Calculated properties

OFR2 gives Cd2Zn3O5 (R3m) a volume of 13.5 Å³ per atom.
GGA-PBEsol gives Cd2Ag2Ba3As4 (P-3m1, No. 164) a formation energy of -0.74 eV per atom.
r2SCAN meta-GGA gives Lu2FeZnO6 (R-3) (remark: doubtful; without LO-TO splitting) a highest zone-center phonon frequency of 645 cm⁻¹.
sX-LDA gives Mg2NBr (R-3m, No. 166) a calculated band gap of 2.83 eV.
r2SCAN meta-GGA predicts that HfCo2Si2 (I4/mmm, No. 139) has a density of states within about 0.2 eV of the Fermi level of 0.423 states/eV per atom.
HSE06 hybrid DFT gives BiAgF4 (P4/mmm, No. 123) a calculated band gap of 3.81 eV.
PET-MAD-S 1.6 (machine-learned potential) predicts that MgV4InN2 (P-6m2) has an elastic constant C44 of 65.28 GPa, a Poisson's ratio (Hill average) of 0.281, a longitudinal speed of sound in a polycrystal of 5.888 km/s, a transverse speed of sound in a polycrystal of 3.250 km/s and an elastic Debye temperature of 458.0 K.
optPBE-vdW gives NiPtGe2Si2 (R-3m, No. 166) (+2.4% axial strain along [0001] at fixed cross-section) a density of states within about 0.2 eV of the Fermi level of 0.352 states/eV per atom.
AM05 predicts that Ga2Au2CaSr (P-3m1, No. 164) (+1.5% strain applied along the [1-100] axis) has a density of states within about 0.2 eV of the Fermi level of 0.549 states/eV per atom.
r2SCAN meta-GGA gives Ru2Ni2Sr2Si3Ge (C2, No. 5) (+0.75% isotropic strain within the (001) plane) a lattice constant a of 5.750 Å, a lattice constant b of 10.97 Å, a lattice constant c of 5.690 Å, a density of 6.031 g/cm³, a mean distance to the nearest neighbour of 2.514 Å and a shortest distance from Ru to its first shell of neighbours of 2.328 Å.
GGA-PBEsol predicts that KInO2 (P-3m1) has a mean electron effective mass of 0.31 electron masses.
GGA-PBEsol gives Al2AgAsSe2 (I-4m2, No. 119) (remark: doubtful) a static dielectric constant of 10.2.